First-principles data

Crystal, Case, Theory, Remark, Dissociation energy at 0 K [eV]
removal of one neutral oxygen atom from VOCl⁺ in vacuum to leave VCl⁺, -, ωB97M-V//ωB97X-D3(BJ), "not checked against measurements; unsure, as CCSD(T) disagrees", 4.79
the gas-phase dissociation Me2S2⁻ → SMe⁻ + SMe, parent molecule: dimethyl disulfide, ωB97M-V//ωB97X-D3(BJ), not checked against measurements, 1.02